First-principles data

TiCrO$_3$ (R3c) by PET-OMat-S (machine-learned potential) → lowest ω$_{opt}$(Γ) (< 0 if imaginary) -420.2 cm-1
Ca4PNbS8 (C2/m) by PBE → lowest ω$_{opt}$(Γ) (< 0 if imaginary) -442.6 cm-1
hcp Al (P63/mmc) by PBE → lowest ω$_{opt}$(Γ) (< 0 if imaginary) 139.5 cm-1
LaZrNO$_2$ (Pmma) by PBEsol → lowest ω$_{opt}$(Γ) (< 0 if imaginary) -238.5 cm-1